Calculated properties

Na6OS2 (P-62m, no. 189) was studied in r2SCAN meta-GGA, where its volume per atom equals 18.0 Å³/atom.
Bi2Au3K2Cs (R-3m, no. 166) was studied in r²SCAN+rVV10, where its m*_DOS,e equals 0.24 m_e, its electron effective mass in the lightest direction equals 0.16 m_e, its maximum directional electron effective mass equals 0.66 m_e, its CB to CB+1 separation ΔE at the CBM k-point equals 0.88 eV, its density of states effective mass of holes mdh equals 2.09 m_e and its hole effective mass in the lightest direction equals 0.21 m_e.